DFT results

| Compound | Space group | Method | Remark | Mixing energy relative to Ca3SiO and Ca3SiS in the Imma structure [meV atom⁻¹] |
|---|---|---|---|---|
| Ca6Si2SO | C2/m | r²SCAN | doubtful: the cell and its end members may not have kept one structure | 38.18 |